First-principles data

compound, symmetry, system, experiment, functional, remark, result
SnZnCs₂Te₄, I4̄2m, "V_Zn× defect, Zn-rich limit", -, r²SCAN, -, E_form 2.4 eV
ThB4, P4/mbm, -, -, r²SCAN, -, total magnetic moment per atom 0.0 μB/atom
CaO₂, C2/c, -, -, HSE06, -, theoretical E_gap 5.3 eV
MnTi₃, Immm, -, -, r²SCAN, -, shear modulus G 74 GPa; Young's modulus (Y) 190 GPa
InB₃₁N₃₂, Imm2, (010)-oriented surface, -, r²SCAN+rVV10, -, surface energy σ 0.1 J m-2
Ca2Cu12Zn5, R-3m, face: (0 0 1), -, r²SCAN, -, γ_(001) for the most stable termination 1.00 J m-2
CdNi₂La₂, Cmmm, -, -, r²SCAN, -, volumetric mass density 7.33 g cm⁻³; E_hull (compound itself excluded from the hull) -12 meV atom⁻¹; crystal binding energy relative to isolated atoms 3.99 eV per atom; DOS at the Fermi level 0.72 per eV per atom
wurtzite-stannite SnCdCu₂S₄, -, -, -, r²SCAN, -, volume per atom 21 A^3/atom
Ag16Hg8CrSn7Se8S24, Cm, -, -, HSE06, -, theoretical E_gap 0.9 eV
Ti₄MgN₅, I4/m, -, -, r²SCAN, 100% if the elements aren't told apart, area fraction of the dominant facet family in the Wulff shape 66.6 %
Sn₃SrSe₄, Pm, -, -, the Wannier-Mott model (on r²SCAN's masses and permittivity), by the Wannier-Mott model, theoretical excitonic binding energy entering the optical bandgap 0.01 eV
fcc Y, Fm3̄m, ISPIN = 1, "Y (α, P63/mmc): band gap = 0 eV (a metal, no gap)", r²SCAN+rVV10, -, theoretical E_gap 0.0 eV
La2IrZn3, Cm, (20-1) surface, -, r²SCAN, "on the LaZn side of (20−1), C next to La, H to Ir and La", CH₄ dissociation barrier relative to the adsorbed molecule at the r2SCAN level 0.86 eV; dissociative adsorption barrier of gas-phase CH₄ (r2SCAN) 0.71 eV; r2SCAN final-state (FS) energy of CH₄ split into neighbouring adsorbates -0.01 eV; r²SCAN transition state energy for dissociative chemisorption of CH₄ 0.71 eV
CuK₃Rb₂As₂, P6₃/mmc, -, -, r²SCAN, -, volume per atom 35 A^3/atom
GaHo₅S₄, I4/m, (310)-oriented surface, -, "learned potential, on a structure that it relaxed and DFT didn't", -, "N adsorption energy from a machine-learned potential (geometry optimized with that potential, not DFT) -0.49 eV"
Zn₃Ta₃C, Fd3̄m, -, -, r²SCAN, -, volumetric mass density 12.58 g cm⁻³; E_hull (compound itself excluded from the hull) -26 meV atom⁻¹; crystal binding energy relative to isolated atoms 5.52 eV per atom; DOS at the Fermi level 0.32 per eV per atom
B2 YCd, Pm-3m, -, -, r²SCAN, -, volumetric mass density 6.40 g cm⁻³; E_hull (compound itself excluded from the hull) -63 meV atom⁻¹; crystal binding energy relative to isolated atoms 2.99 eV per atom; DOS at the Fermi level 0.82 per eV per atom
cubic Na₃SbSe₄, -, -, -, r²SCAN+rVV10, -, formation enthalpy -0.9 eV per atom
Al₂AgLa, R3̄m, "(0001)-oriented surface, slab: large", -, r²SCAN, -, ΔE_H₂O* (r2SCAN) -0.85 eV; ΔE_NH₃* (r2SCAN) -0.82 eV; H₂O adsorption energy minus NH₃ adsorption energy with the r2SCAN meta-GGA functional -0.021 eV
InCu₄Mg, F4̄3m, -, -, r²SCAN, -, shear modulus G 39 GPa; Young's modulus (Y) 104 GPa
TiCa₂O₄, I4/mmm, -, -, r²SCAN, -, lowest antisite pair formation energy 2.56 eV
Sc₄As₃Se, Cmmm, -, -, r²SCAN, -, total magnetic moment per atom 0.0 μB/atom
LiNbO3-type SnMgO₃, -, -, "SnMgO3 (phase not stated): optical gap = 3.38 eV (film, direct allowed, spray-deposited from 1:1 Mg:Sn solution, annealed at 500 C, Tauc plot)", HSE06, -, theoretical E_gap 4.2 eV
Pa₂Pr₂O₇, Fd3̄m, -, -, r²SCAN, 4f levels left out, theoretical E_gap 0.4 eV
hafnon (HfSiO₄), -, -, -, HSE06, -, theoretical Eg (direct) 7.63 eV
Mn₂LiI₆, P3̄1m, -, -, r²SCAN+rVV10, -, formation enthalpy -0.8 eV per atom
GaHg₂CuSe₄, I4̄2m, -, -, r²SCAN+rVV10, -, Wulff shape elongation 1; particle flatness (Wulff model) 1.1; area fraction of the dominant facet family in the Wulff shape 43 %; average surface energy of the equilibrium crystal shape 0.404 J m-2; formation energy of a 5 nm nanoparticle -0.301 eV per atom; equilibrium morphology sphericity 0.93
Be₂₆HgSe₂₇, F4̄3m, -, -, r²SCAN, -, volume per atom 18 A^3/atom
W₄Sn₃MnCu₂₄S₃₂, I4̄2m, -, -, r²SCAN, -, volumetric mass density 5.16 g cm⁻³; E_hull (compound itself excluded from the hull) 50 meV atom⁻¹; crystal binding energy relative to isolated atoms 4.08 eV per atom
Mn2TiO6, P-31m, -, -, r²SCAN, -, volumetric mass density 4.96 g cm⁻³; E_hull (compound itself excluded from the hull) 30 meV atom⁻¹; crystal binding energy relative to isolated atoms 5.55 eV per atom
Ti₂CaRaO₆, P4/mmm, -, -, a search for surface states (r²SCAN), may differ on a face or cut of like energy, surface band gap (semilocal DFT) 1.98 eV
ZnAg₂GeTe₄, I4̄, -, -, HSE06, -, theoretical E_gap 0.9 eV